Simulation summary

We ran LAK on r2SCAN geometries on an O atom (bonded to 1 In, 1 Ga and 2 Zn at 1.90 to 2.48 Å) in underdense amorphous InGaZnO₄ of density 4.75 g/cm³ (melt-quench model no. 2, without defects) (remark: such values missed their lab check; a learned potential made the glass) and found that its C_Q(¹⁷O) is 2.84 MHz.